formula; space group; theory; ΔE_f [eV per atom]
Ba2AuInO4; P4/mmm; r2SCAN meta-GGA; -2.10